{"compound": "P2_1/m ZrSe3 (101) on an I-4 ZnIn2Se4 (100) substrate", "method": "r2SCAN+rVV10", "work of separation [J/m²]": 0.435, "shortest distance across [Å]": 2.69, "interface dipole [eV]": -0.516}
{"compound": "Im-3m Mo (110) on a F-43m CdSe (110) substrate", "method": "r2SCAN+rVV10", "remark": "this method failed a lab check: work of separation", "work of separation [J/m²]": 1.94}
{"compound": "Fm-3m SrO (100) on a P6_3mc AlN (10-10) substrate, coincidence cell 2", "method": "r2SCAN+rVV10", "work of separation [J/m²]": 1.35, "shortest distance across [Å]": 1.85, "interface dipole [eV]": -2.91}
{"compound": "Fm-3m VN (100) on a Pbam PbZrO3 (001) substrate", "method": "r2SCAN+rVV10", "remark": "this method failed a lab check: work of separation", "work of separation [J/m²]": 2.35}
{"compound": "Pm-3m TmAu (110) on a Cmcm ScGe (010) substrate", "method": "r2SCAN+rVV10", "work of separation [J/m²]": 1.74, "shortest distance across [Å]": 2.79, "contact potential [eV]": 0.641}
{"compound": "Fm-3m Ag (100) on a Pbca ZnSb (010) substrate", "method": "r2SCAN+rVV10", "remark": "this method failed a lab check: work of separation", "work of separation [J/m²]": 1.27}
{"compound": "Fddd TiGe2 (111) on a Fm-3m Cu (100) substrate, coincidence cell 4", "method": "r2SCAN+rVV10", "work of separation [J/m²]": 2.67, "shortest distance across [Å]": 2.29, "contact potential [eV]": -0.169}
{"compound": "Fm-3m Au (100) on an Ia-3 AgSbF6 (100) substrate, coincidence cell 3", "method": "r2SCAN+rVV10", "remark": "this method failed a lab check: work of separation", "work of separation [J/m²]": 0.946}